Relaxed structures from a DFT study of these cases:
- interstitial B in Ni2Si (Pnma)
- a neutral Ni vacancy in Ni2Si (Pnma); the lowest of the inequivalent Ni sites
- B trapped at a vacancy of Ni in Ni2Si (Pnma); the lowest of the inequivalent Ni sites
- a neutral Si vacancy in Ni2Si (Pnma)
- B trapped at a vacancy of Si in Ni2Si (Pnma)
- B migration by the interstitial mechanism in Ni2Si (Pnma)

They can include metastable forms, forms that only their symmetry keeps from distorting, and reference structures, such as a clean host or a free molecule. Many lattices were held, and may come from another functional. Learned potentials proposed many of the starting structures, and made any amorphous part.

A supercell (1 B, 64 Ni and 32 Si atoms), relaxed in r2SCAN:
97
Lattice="0 7.394 7.0094 0 -7.394 7.0094 9.878 0 -7.0094" pbc="T T T"
Ni 9.024 0.917 -3.861
Ni 5.787 -0.931 -3.109
Si 8.437 -0.949 -2.68
Si 8.442 2.784 -2.69
Ni 7.173 -2.84 -2.121
Ni 7.202 0.918 -2.056
Ni 4.738 0.925 -1.461
Ni 9.704 4.488 -1.463
Ni 9.653 -2.802 -1.395
Ni 9.657 0.918 -1.409
Si 5.991 -0.931 -0.832
Si 5.985 2.791 -0.836
Ni 8.188 -4.718 -0.452
Ni 3.303 -0.918 -0.416
Ni 8.248 -0.946 -0.409
Ni 8.238 2.745 -0.393
Ni 6.551 -2.779 0.39
Ni 1.609 0.904 0.421
Ni 6.561 0.927 0.367
Ni 6.609 4.615 0.408
Si 3.893 -2.765 0.805
Si 8.795 -2.801 0.819
Si 3.89 0.93 0.786
Si 8.816 0.911 0.82
Si 8.913 -6.514 0.918
Si 8.864 4.508 0.895
Ni 5.144 -0.924 1.419
Ni 5.131 2.791 1.371
Ni 5.133 -4.574 1.479
Ni 0.255 -0.979 1.498
Ni 2.651 2.782 2.01
Ni 7.622 -4.612 2.065
Ni 2.692 -0.925 2.064
Ni 7.599 -0.875 2.053
Ni 7.635 6.463 2.069
Ni 7.599 2.757 2.153
Si 6.186 0.953 2.56
Si 6.403 -6.473 2.726
Si 1.491 -2.772 2.719
Si 6.38 -2.748 2.693
Si 1.428 0.915 2.706
Si 6.313 4.631 2.655
Ni 4.104 -2.768 3.093
Ni 8.996 -2.731 3.103
Ni 3.993 0.937 3.093
Ni 9.106 0.924 3.069
Ni 9.105 4.646 3.113
Ni 4.021 4.655 3.051
Ni 5.547 2.867 3.843
Ni 0.964 -4.624 3.942
Ni 5.805 -4.608 3.913
Ni 5.816 -0.879 3.917
Ni 0.853 2.763 3.92
Ni 0.853 -0.927 3.953
Si 3.532 -4.62 4.295
Si 3.53 -0.928 4.318
Si 8.339 -0.836 4.317
Si 3.358 2.792 4.283
Si 8.629 2.834 4.287
Si 3.515 6.485 4.304
Ni 7.08 1.263 4.614
Ni 2.283 -6.488 4.97
Ni 2.281 -2.764 4.979
Ni 7.223 -2.745 4.952
Ni 2.237 0.903 4.978
Ni 2.24 4.662 4.956
Ni 9.695 0.897 5.529
Ni 4.69 4.681 5.535
Ni 4.762 -2.718 5.576
Ni 4.724 0.885 5.554
Si 5.871 2.829 6.144
Si 1.049 -4.631 6.23
Si 1.017 -0.933 6.226
Si 6.135 -0.906 6.192
B 7.856 0.626 6.199
Si 1.072 2.729 6.224
Si 1.042 6.426 6.22
Ni 3.322 -4.614 6.561
Ni 8.511 -1.117 6.63
Ni 3.278 -0.916 6.587
Ni 3.347 2.775 6.578
Ni 1.612 -2.773 7.443
Ni 6.417 1.009 7.444
Ni 1.634 4.58 7.438
Ni 1.637 0.901 7.456
Si 3.883 -2.756 7.78
Si 3.914 0.926 7.805
Ni 0.192 -4.619 8.442
Ni 5.16 -0.937 8.406
Ni 0.192 -0.945 8.462
Ni 0.235 2.723 8.492
Ni 2.67 -0.923 9.062
Ni 2.701 2.754 9.066
Si 1.399 -2.766 9.722
Si 1.469 0.901 9.739
Ni 4.116 0.919 10.084
Ni 0.796 -0.935 10.956

A supercell (1 B, 64 Ni and 32 Si atoms), relaxed in r2SCAN:
97
Lattice="0 7.394 7.0094 0 -7.394 7.0094 9.878 0 -7.0094" pbc="T T T"
Ni 9.015 0.982 -3.901
Ni 5.804 -0.925 -3.059
Si 8.441 -0.923 -2.773
Si 8.401 2.877 -2.709
Ni 7.219 -2.803 -2.057
Ni 7.218 0.955 -2.059
Ni 9.693 -2.816 -1.464
Ni 4.752 0.911 -1.458
Ni 9.692 0.971 -1.464
Ni 9.678 4.553 -1.351
Si 6.049 -0.924 -0.786
Si 5.957 2.792 -0.813
Ni 8.36 -0.924 -0.568
Ni 8.211 -4.623 -0.424
Ni 3.326 -0.924 -0.444
Ni 8.211 2.777 -0.423
Ni 6.522 -2.814 0.4
Ni 1.636 0.943 0.443
Ni 6.523 0.966 0.399
Ni 6.548 4.603 0.435
Si 3.907 -2.777 0.789
Si 8.83 -2.765 0.753
Si 3.909 0.928 0.788
Si 8.83 0.917 0.753
Si 8.817 -6.43 0.862
Si 8.818 4.584 0.862
Ni 5.114 -0.925 1.422
Ni 5.137 -4.634 1.474
Ni 0.196 -0.922 1.481
Ni 5.138 2.786 1.473
Ni 7.574 -0.923 1.64
Ni 2.646 -0.925 1.999
Ni 7.616 -4.547 2.07
Ni 7.617 2.7 2.071
Ni 2.671 2.785 2.073
Ni 7.594 6.471 2.121
Si 6.383 -6.439 2.725
Si 1.406 -2.796 2.712
Si 6.339 -2.683 2.691
Si 6.339 0.836 2.691
Si 1.406 0.948 2.711
Si 6.385 4.59 2.726
Ni 4.047 -2.771 3.074
Ni 8.956 -2.562 3.096
Ni 8.957 0.715 3.097
Ni 4.046 0.924 3.073
Ni 4.113 4.623 3.086
Ni 9.015 4.566 3.108
B 7.402 -0.923 3.52
Ni 0.789 -4.661 3.914
Ni 5.843 -4.554 3.921
Ni 0.848 -0.924 3.918
Ni 5.843 2.706 3.921
Ni 0.789 2.813 3.915
Ni 5.484 -0.923 4.017
Si 3.563 -4.631 4.306
Si 3.27 -0.924 4.26
Si 8.402 2.67 4.299
Si 3.562 2.782 4.307
Si 3.519 6.469 4.296
Si 8.934 -0.924 4.747
Ni 2.246 -2.835 4.936
Ni 7.205 -2.554 4.935
Ni 7.205 0.708 4.936
Ni 2.245 0.985 4.936
Ni 2.282 -6.43 4.96
Ni 2.282 4.582 4.963
Ni 4.71 -2.797 5.565
Ni 4.71 0.949 5.564
Ni 4.752 4.633 5.553
Ni 9.678 0.994 5.658
Si 1.1 -4.608 6.2
Si 1.052 -0.924 6.183
Si 1.1 2.76 6.201
Si 5.957 2.753 6.197
Si 5.923 -0.924 6.275
Si 1.074 6.47 6.265
Ni 3.348 -4.625 6.597
Ni 3.345 -0.924 6.566
Ni 3.347 2.775 6.598
Ni 8.215 -0.923 6.784
Ni 1.661 -2.763 7.412
Ni 1.661 0.913 7.412
Ni 6.546 0.942 7.444
Ni 1.635 4.603 7.453
Si 3.922 -2.767 7.816
Si 3.923 0.918 7.816
Ni 0.198 -4.571 8.438
Ni 0.246 -0.924 8.409
Ni 0.199 2.723 8.439
Ni 5.161 -0.926 8.492
Ni 2.71 -0.926 9.033
Ni 2.671 2.76 9.083
Si 1.399 -2.777 9.677
Si 1.399 0.928 9.677
Ni 4.112 0.919 10.095
Ni 1.069 -0.925 10.911

A supercell (1 B, 64 Ni and 32 Si atoms), relaxed in r2SCAN:
97
Lattice="0 7.394 7.0094 0 -7.394 7.0094 9.878 0 -7.0094" pbc="T T T"
Ni 9.004 0.943 -3.871
Ni 5.807 -0.898 -3.101
Si 8.422 2.816 -2.694
Si 8.444 -0.917 -2.619
Ni 7.201 -2.766 -2.057
Ni 7.21 0.928 -2.023
Ni 9.714 -2.775 -1.582
Ni 4.755 0.949 -1.475
Ni 9.629 0.871 -1.364
Ni 9.666 4.637 -1.433
Si 5.957 -0.905 -0.829
Si 5.996 2.789 -0.798
Ni 8.239 -4.656 -0.443
Ni 3.377 -0.923 -0.421
Ni 8.259 2.781 -0.395
Ni 8.194 -1.046 -0.211
Ni 6.356 -2.807 0.367
Ni 1.741 0.897 0.428
Ni 6.551 0.939 0.431
Ni 6.569 4.638 0.423
Si 9.332 -2.95 0.577
Si 3.932 -2.776 0.792
Si 3.986 0.938 0.784
Si 8.84 4.633 0.806
Si 8.751 -6.476 0.861
Si 8.824 0.94 0.865
Ni 0.207 -0.895 1.432
Ni 5.163 2.814 1.447
Ni 5.14 -4.662 1.468
B 7.798 -2.263 1.526
Ni 5.164 -0.906 1.486
Ni 7.633 -4.486 2.029
Ni 2.659 -0.937 2.026
Ni 2.686 2.807 2.041
Ni 7.622 2.735 2.116
Ni 7.623 6.486 2.086
Ni 7.621 -0.595 2.399
Si 6.434 -6.417 2.704
Si 1.415 -2.755 2.705
Si 1.432 0.926 2.715
Si 6.143 1.014 2.706
Si 6.381 4.631 2.705
Si 6.27 -2.701 2.787
Ni 4.035 -2.762 3.08
Ni 9.031 -2.69 3.066
Ni 3.941 0.94 3.088
Ni 9.216 1.008 3.148
Ni 4.093 4.643 3.072
Ni 9.015 4.643 3.066
Ni 0.909 -4.608 3.935
Ni 5.814 -4.594 3.934
Ni 0.836 -0.911 3.927
Ni 0.817 2.799 3.923
Ni 5.721 2.825 3.936
Ni 5.631 -0.874 3.979
Si 3.525 -4.625 4.295
Si 3.393 -0.911 4.293
Si 3.454 2.8 4.304
Si 8.493 2.788 4.318
Si 3.527 6.48 4.296
Si 8.613 -0.864 4.428
Ni 7.201 0.929 4.855
Ni 2.302 -6.464 4.971
Ni 2.28 -2.786 4.95
Ni 7.207 -2.696 4.954
Ni 2.206 0.956 4.979
Ni 2.256 4.636 4.959
Ni 4.746 -2.77 5.54
Ni 4.694 0.947 5.54
Ni 4.71 4.621 5.521
Ni 9.71 0.914 5.655
Si 1.107 -4.638 6.213
Si 1.052 -0.932 6.222
Si 5.962 -0.905 6.21
Si 5.964 2.741 6.17
Si 1.013 2.773 6.213
Si 1.092 6.469 6.222
Ni 3.377 -4.607 6.588
Ni 3.336 -0.915 6.576
Ni 8.22 -0.912 6.627
Ni 3.296 2.78 6.589
Ni 1.705 -2.772 7.417
Ni 1.61 0.929 7.443
Ni 6.536 0.938 7.406
Ni 1.641 4.622 7.432
Si 3.969 -2.743 7.797
Si 3.89 0.93 7.798
Ni 0.264 -4.795 8.456
Ni 0.207 -0.9 8.498
Ni 5.169 -0.894 8.455
Ni 0.215 2.805 8.469
Ni 2.707 -0.928 9.046
Ni 2.684 2.798 9.052
Si 1.447 -2.769 9.709
Si 1.541 0.938 9.723
Ni 4.12 0.934 10.08
Ni 0.942 -0.91 10.936

A supercell (1 B, 63 Ni and 32 Si atoms), relaxed in r2SCAN:
96
Lattice="0 7.394 7.0094 0 -7.394 7.0094 9.878 0 -7.0094" pbc="T T T"
Ni 8.925 0.816 -3.932
Ni 5.782 -0.915 -3.084
Si 8.672 2.771 -2.788
Si 8.427 -0.959 -2.677
Ni 7.195 -2.771 -2.057
Ni 7.211 0.969 -2.085
Ni 9.672 0.86 -1.468
Ni 9.672 4.686 -1.466
Ni 9.662 -2.801 -1.443
Ni 4.73 0.932 -1.407
Si 6.02 -0.917 -0.806
Si 6.044 2.771 -0.829
Ni 8.354 2.772 -0.503
Ni 8.236 -4.622 -0.429
Ni 8.274 -0.968 -0.391
Ni 3.293 -0.923 -0.417
Ni 6.602 -2.781 0.431
Ni 6.598 0.932 0.402
Ni 6.599 4.609 0.402
Ni 1.543 0.99 0.466
Si 8.919 -6.402 0.816
Si 3.869 -2.768 0.824
Si 8.918 -2.841 0.816
Si 3.854 0.929 0.825
Si 8.861 0.928 0.777
Si 8.861 4.616 0.777
Ni 5.157 -4.622 1.441
Ni 5.147 -0.927 1.417
Ni 5.16 2.772 1.413
Ni 0.209 -0.943 1.454
Ni 7.596 -0.884 2.028
Ni 7.65 2.772 2.001
Ni 7.595 6.425 2.028
Ni 7.628 -4.623 2.057
Ni 2.679 -0.895 2.069
Ni 2.733 2.771 2.15
Si 6.37 -6.47 2.702
Si 1.443 -2.767 2.681
Si 6.37 -2.775 2.702
Si 6.397 0.919 2.682
Si 6.395 4.624 2.681
Si 1.36 0.884 2.75
Ni 4.085 -2.762 3.102
Ni 8.927 -2.667 3.078
Ni 4.158 0.918 3.102
Ni 9.042 0.931 3.072
Ni 4.156 4.626 3.102
Ni 9.043 4.613 3.073
Ni 0.862 -4.622 3.895
Ni 5.734 -4.623 3.915
Ni 0.847 -0.951 3.949
Ni 5.784 -0.936 3.926
B 1.531 2.772 3.863
Ni 5.898 2.772 3.894
Si 3.492 -4.622 4.328
Si 3.5 -0.911 4.324
Si 8.426 -0.892 4.333
Si 8.451 2.772 4.291
Si 3.498 6.455 4.324
Si 3.716 2.772 4.379
Ni 7.211 -2.822 4.924
Ni 2.244 1.044 4.878
Ni 2.243 4.499 4.877
Ni 2.256 -6.475 4.977
Ni 2.257 -2.769 4.977
Ni 7.195 0.923 4.954
Ni 4.73 -2.781 5.603
Ni 4.735 0.904 5.6
Ni 9.661 0.951 5.566
Ni 4.734 4.639 5.6
Si 1.006 2.772 6.067
Si 1.023 -4.622 6.172
Si 1.039 -0.955 6.231
Si 6.021 -0.934 6.204
Si 5.965 2.772 6.215
Si 1.039 6.499 6.23
Ni 3.273 -4.622 6.618
Ni 3.293 -0.926 6.592
Ni 8.274 -0.88 6.619
Ni 3.315 2.772 6.616
Ni 1.61 0.941 7.385
Ni 6.602 0.931 7.441
Ni 1.61 4.604 7.384
Ni 1.542 -2.839 7.475
Si 3.853 -2.779 7.834
Si 3.87 0.918 7.833
Ni 5.147 -0.925 8.426
Ni 0.234 2.773 8.429
Ni 0.208 -0.906 8.464
Ni 0.247 -4.622 9.118
Ni 2.678 -0.955 9.077
Ni 2.689 2.771 9.077
Si 1.442 0.917 9.691
Si 1.361 -2.735 9.759
Ni 4.085 0.911 10.112
Ni 0.846 -0.9 10.957

A supercell (1 B, 63 Ni and 32 Si atoms), relaxed in r2SCAN:
96
Lattice="0 7.394 7.0094 0 -7.394 7.0094 9.878 0 -7.0094" pbc="T T T"
Ni 8.984 0.817 -3.881
Ni 5.792 -0.921 -3.082
Si 8.406 -0.973 -2.654
Si 8.62 2.814 -2.742
Ni 7.179 -2.8 -2.058
Ni 7.2 0.985 -2.085
Ni 9.644 -2.792 -1.429
Ni 9.63 0.762 -1.396
Ni 4.729 0.943 -1.439
Ni 9.67 4.689 -1.439
Si 5.982 -0.925 -0.8
Si 6.026 2.78 -0.822
Ni 8.308 2.776 -0.454
Ni 8.251 -4.636 -0.404
Ni 8.224 -0.99 -0.359
Ni 3.335 -0.906 -0.419
Ni 6.597 -2.79 0.435
Ni 6.567 0.927 0.402
Ni 1.557 0.994 0.413
Ni 6.576 4.632 0.413
Si 8.91 -6.422 0.843
Si 8.915 -2.852 0.841
Si 3.876 -2.781 0.794
Si 3.876 0.938 0.811
Si 8.815 0.92 0.818
Si 8.841 4.625 0.797
Ni 5.148 -4.627 1.418
Ni 0.225 -0.934 1.437
Ni 5.147 -0.928 1.43
Ni 5.158 2.779 1.413
Ni 2.696 -0.987 2.041
Ni 7.625 2.765 2.046
Ni 7.636 -4.619 2.085
Ni 7.589 -0.873 2.071
Ni 2.745 2.811 2.06
Ni 7.609 6.446 2.056
Si 6.373 -6.466 2.704
Si 1.41 -2.783 2.677
Si 6.374 -2.766 2.705
Si 1.579 0.86 2.652
Si 6.331 0.932 2.684
Si 6.365 4.619 2.688
Ni 4.1 -2.786 3.088
Ni 8.977 -2.669 3.09
Ni 4.064 0.924 3.106
Ni 9.045 0.929 3.091
Ni 4.105 4.637 3.1
Ni 9.028 4.611 3.087
Ni 0.854 -4.625 3.887
Ni 5.742 -4.612 3.913
Ni 0.851 -0.948 3.936
Ni 5.76 -0.924 3.93
Ni 5.797 2.775 3.913
B 0.584 1.866 4.1
Si 3.489 -4.623 4.304
Si 3.485 -0.937 4.31
Si 8.434 -0.89 4.346
Si 3.554 2.793 4.321
Si 8.454 2.767 4.311
Si 3.521 6.489 4.308
Ni 7.206 -2.793 4.936
Ni 7.178 0.934 4.938
Ni 2.219 0.97 4.933
Ni 2.252 -6.474 4.952
Ni 2.244 -2.777 4.973
Ni 2.288 4.657 4.969
Ni 4.728 -2.778 5.586
Ni 4.718 0.929 5.579
Ni 9.654 0.934 5.574
Ni 4.738 4.615 5.584
Si 0.977 2.774 6.031
Si 1.006 -4.616 6.163
Si 5.991 -0.917 6.207
Si 5.982 2.766 6.206
Si 1.067 6.492 6.224
Si 1.061 -0.997 6.256
Ni 3.277 -4.62 6.58
Ni 3.308 -0.925 6.586
Ni 8.246 -0.88 6.626
Ni 3.256 2.777 6.564
Ni 1.594 0.938 7.398
Ni 6.6 0.933 7.441
Ni 1.601 4.589 7.391
Ni 1.529 -2.863 7.503
Si 3.859 -2.772 7.817
Si 3.858 0.932 7.807
Ni 5.138 -0.912 8.439
Ni 0.213 2.766 8.417
Ni 0.198 -0.914 8.468
Ni 0.275 -4.658 9.093
Ni 2.663 -0.945 9.062
Ni 2.68 2.769 9.056
Si 1.431 0.912 9.689
Si 1.431 -2.798 9.827
Ni 4.091 0.924 10.085
Ni 0.841 -0.916 10.951

A supercell (1 B, 63 Ni and 32 Si atoms), relaxed in r2SCAN:
96
Lattice="0 7.394 7.0094 0 -7.394 7.0094 9.878 0 -7.0094" pbc="T T T"
B 9.502 -0.923 -4.545
Ni 8.991 0.924 -3.934
Ni 5.805 -0.924 -3.108
Si 8.457 2.791 -2.676
Si 8.405 -0.925 -2.63
Ni 7.189 -2.793 -2.07
Ni 7.189 0.944 -2.068
Ni 9.661 -2.773 -1.44
Ni 4.733 0.917 -1.432
Ni 9.661 0.923 -1.44
Ni 9.68 4.631 -1.438
Si 5.995 -0.925 -0.814
Si 5.997 2.778 -0.809
Ni 8.266 -4.64 -0.398
Ni 3.284 -0.924 -0.413
Ni 8.267 -0.925 -0.374
Ni 8.264 2.789 -0.399
Ni 6.576 -2.773 0.419
Ni 1.599 0.917 0.411
Ni 6.575 0.923 0.419
Ni 6.609 4.619 0.419
Si 8.93 -6.526 0.779
Si 3.879 -2.772 0.797
Si 8.851 -2.789 0.814
Si 3.88 0.923 0.797
Si 8.851 0.939 0.814
Si 8.928 4.674 0.779
Ni 5.155 -4.627 1.424
Ni 5.149 -0.925 1.43
Ni 5.155 2.778 1.425
Ni 2.641 -0.923 2.045
Ni 7.631 6.468 1.977
Ni 7.615 -4.597 2.079
Ni 7.618 -0.925 2.079
Ni 7.615 2.749 2.079
Ni 2.688 2.781 2.051
Si 6.367 -6.458 2.691
Si 1.435 -2.789 2.691
Si 6.347 -2.766 2.694
Si 1.43 0.94 2.691
Si 6.348 0.918 2.694
Si 6.365 4.609 2.691
Ni 4.078 -2.769 3.079
Ni 9.055 -2.776 3.088
Ni 4.08 0.921 3.079
Ni 9.054 0.926 3.088
Ni 4.101 4.624 3.087
Ni 8.995 4.623 3.075
Ni 0.849 -4.62 3.929
Ni 5.766 -4.612 3.919
Ni 0.916 -0.926 3.905
Ni 5.761 -0.924 3.928
Ni 0.848 2.77 3.929
Ni 5.767 2.764 3.919
Si 3.503 -4.62 4.304
Si 3.492 -0.924 4.299
Si 8.478 -0.925 4.29
Si 3.503 2.771 4.304
Si 8.457 2.755 4.332
Si 3.521 6.469 4.315
Ni 7.197 -2.763 4.93
Ni 7.197 0.915 4.93
Ni 2.274 -6.465 4.953
Ni 2.265 -2.78 4.966
Ni 2.265 0.931 4.964
Ni 2.274 4.616 4.954
Ni 4.734 -2.765 5.573
Ni 4.734 0.916 5.572
Ni 9.68 0.913 5.569
Ni 4.733 4.627 5.578
Si 1.043 -4.62 6.207
Si 1.014 -0.925 6.234
Si 5.985 -0.925 6.211
Si 1.044 2.77 6.207
Si 5.998 2.766 6.2
Si 1.02 6.469 6.21
Ni 8.252 -0.925 6.549
Ni 3.322 -4.612 6.582
Ni 3.298 -0.924 6.583
Ni 3.322 2.763 6.582
Ni 1.61 -2.779 7.438
Ni 1.611 0.929 7.437
Ni 6.611 0.924 7.429
Ni 1.6 4.629 7.42
Si 3.888 -2.769 7.811
Si 3.889 0.92 7.811
Ni 5.152 -0.925 8.439
Ni 0.211 -4.654 8.468
Ni 0.213 -0.924 8.475
Ni 0.211 2.804 8.467
Ni 2.687 -0.925 9.064
Ni 2.688 2.761 9.06
Si 1.442 -2.778 9.72
Si 1.442 0.927 9.719
Ni 4.102 0.92 10.096
Ni 0.877 -0.925 10.932

A supercell (1 B, 63 Ni and 32 Si atoms), relaxed in r2SCAN:
96
Lattice="0 7.394 7.0094 0 -7.394 7.0094 9.878 0 -7.0094" pbc="T T T"
Ni 9.07 0.912 -3.947
Ni 5.816 -0.924 -3.09
Si 8.454 -0.925 -2.675
Si 8.462 2.783 -2.72
Ni 7.205 -2.782 -2.085
Ni 7.206 0.934 -2.084
Ni 9.691 -2.792 -1.461
Ni 9.691 0.943 -1.461
Ni 9.672 4.784 -1.457
Ni 4.724 0.902 -1.383
Si 6.032 -0.925 -0.811
Si 5.998 2.75 -0.823
Ni 8.277 -4.615 -0.447
Ni 3.219 -0.925 -0.433
Ni 8.31 -0.924 -0.403
Ni 8.278 2.768 -0.447
Ni 6.625 -2.76 0.414
Ni 1.367 0.591 0.42
Ni 6.624 0.91 0.414
Ni 6.535 4.609 0.403
Si 8.809 -6.454 0.735
Si 8.809 4.606 0.735
Si 3.737 -2.757 0.816
Si 8.891 -2.793 0.804
Si 3.738 0.909 0.816
Si 8.89 0.944 0.804
Ni 5.135 -4.569 1.398
Ni 5.116 -0.924 1.383
Ni 5.135 2.721 1.397
Si 0.181 -0.924 1.754
Ni 7.67 6.469 2.03
Ni 7.618 -4.623 2.051
Ni 2.622 -0.924 2.085
Ni 7.609 -0.924 2.055
Ni 2.693 2.83 2.072
Ni 7.618 2.773 2.051
Si 6.374 -6.47 2.679
Si 6.337 -2.774 2.675
Si 6.337 0.925 2.675
Si 6.374 4.621 2.678
Si 1.537 -2.861 2.787
Si 1.537 1.013 2.788
Ni 4.057 -2.777 3.09
Ni 9.03 -2.768 3.082
Ni 4.057 0.928 3.09
Ni 9.03 0.918 3.082
Ni 4.117 4.637 3.113
Ni 9.07 4.632 3.062
Ni 5.764 -4.63 3.901
Ni 0.882 -0.925 3.943
Ni 5.777 -0.924 3.901
Ni 5.765 2.781 3.901
Ni 0.858 -4.666 3.976
Ni 0.859 2.817 3.977
Si 3.502 -4.645 4.33
Si 3.516 -0.925 4.336
Si 8.425 -0.924 4.293
Si 3.502 2.796 4.33
Si 8.462 2.762 4.289
Si 3.534 6.47 4.327
Ni 7.185 -2.794 4.924
Ni 7.185 0.945 4.925
Ni 2.248 -6.496 5.023
Ni 2.276 -2.775 5.002
Ni 2.277 0.925 5.003
Ni 2.249 4.647 5.024
Ni 4.725 -2.798 5.564
Ni 9.671 0.764 5.552
Ni 4.725 0.949 5.564
Ni 4.724 4.643 5.626
B 1.259 6.469 5.925
Si 5.892 -0.924 6.199
Si 5.998 2.796 6.187
Si 0.99 -4.723 6.269
Si 1.018 -0.925 6.263
Si 0.99 2.874 6.269
Ni 3.264 -4.634 6.596
Ni 3.308 -0.924 6.613
Ni 8.114 -0.924 6.565
Ni 3.266 2.785 6.596
Ni 1.595 -2.807 7.442
Ni 6.535 0.937 7.413
Ni 1.595 0.958 7.441
Ni 1.367 4.954 7.43
Si 3.891 -2.785 7.822
Si 3.892 0.936 7.821
Ni 0.229 -4.681 8.482
Ni 0.218 -0.924 8.493
Ni 5.148 -0.924 8.466
Ni 0.229 2.833 8.48
Ni 2.687 -0.925 9.092
Ni 2.692 2.716 9.081
Si 1.425 -2.758 9.733
Si 1.425 0.909 9.732
Ni 4.116 0.908 10.123
Ni 0.871 -0.924 10.971

A supercell (1 B, 64 Ni and 31 Si atoms), relaxed in r2SCAN:
96
Lattice="0 7.394 7.0094 0 -7.394 7.0094 9.878 0 -7.0094" pbc="T T T"
Ni 9.032 0.922 -3.925
Ni 5.784 -0.924 -3.077
Si 8.448 -0.924 -2.687
Si 8.463 2.782 -2.696
Ni 7.2 -2.783 -2.062
Ni 7.2 0.936 -2.062
Ni 9.668 -2.789 -1.449
Ni 4.727 0.899 -1.415
Ni 9.667 0.941 -1.448
Ni 9.707 4.82 -1.375
Si 6.034 -0.924 -0.807
Si 5.997 2.758 -0.809
Ni 3.184 -0.924 -0.465
Ni 8.282 -4.652 -0.423
Ni 8.298 -0.925 -0.399
Ni 8.281 2.805 -0.424
Ni 6.604 -2.769 0.426
Ni 1.597 0.823 0.373
Ni 6.603 0.92 0.425
Ni 6.525 4.615 0.419
Si 8.799 -6.495 0.807
Si 3.854 -2.752 0.794
Si 8.873 -2.789 0.815
Si 3.855 0.904 0.793
Si 8.872 0.941 0.815
Si 8.798 4.647 0.807
Ni 5.143 -4.597 1.425
Ni 0.199 -0.924 1.363
Ni 5.148 -0.924 1.409
Ni 5.142 2.749 1.424
Ni 7.624 -4.617 2.063
Ni 2.687 -0.924 2.066
Ni 7.631 -0.924 2.08
Ni 2.674 2.768 2.058
Ni 7.623 2.768 2.062
Ni 7.61 6.47 2.081
Si 6.366 -6.464 2.702
Si 1.419 -2.766 2.675
Si 6.365 -2.77 2.699
Si 1.419 0.919 2.675
Si 6.364 0.923 2.699
Si 6.367 4.617 2.702
Ni 4.095 -2.77 3.075
Ni 9.057 -2.772 3.11
Ni 4.095 0.923 3.075
Ni 9.057 0.923 3.11
Ni 4.101 4.612 3.086
Ni 9.032 4.623 3.084
Ni 0.848 -4.627 3.926
Ni 5.771 -4.62 3.921
Ni 0.832 -0.924 3.905
Ni 5.781 -0.923 3.922
Ni 0.848 2.78 3.926
Ni 5.772 2.773 3.921
Si 3.502 -4.619 4.304
Si 3.51 -0.924 4.311
Si 8.467 -0.924 4.321
Si 3.503 2.771 4.305
Si 8.464 2.764 4.313
Si 3.514 6.47 4.296
Ni 2.247 -2.766 4.936
Ni 7.197 -2.782 4.944
Ni 2.247 0.919 4.935
Ni 7.197 0.936 4.944
Ni 2.265 -6.454 4.958
Ni 2.266 4.606 4.959
Ni 4.711 -2.8 5.562
Ni 9.707 0.726 5.633
Ni 4.711 0.953 5.561
Ni 4.729 4.647 5.595
Si 0.994 -4.675 6.212
Si 1.023 -0.924 6.206
Si 5.889 -0.923 6.212
Si 0.994 2.827 6.212
Si 5.997 2.788 6.2
B 1.158 6.469 6.182
Ni 3.274 -4.637 6.583
Ni 3.303 -0.923 6.594
Ni 8.111 -0.923 6.596
Ni 3.275 2.79 6.583
Ni 1.602 -2.789 7.423
Ni 1.602 0.941 7.422
Ni 6.526 0.933 7.428
Ni 1.596 4.723 7.383
Si 3.882 -2.786 7.811
Si 3.881 0.939 7.81
Ni 0.22 -4.667 8.451
Ni 0.226 -0.924 8.497
Ni 5.132 -0.923 8.469
Ni 0.219 2.818 8.45
Ni 2.682 -0.925 9.081
Ni 2.673 2.778 9.067
Si 1.438 -2.762 9.72
Si 1.438 0.913 9.72
Ni 4.099 0.933 10.095
Ni 0.911 -0.925 11.041
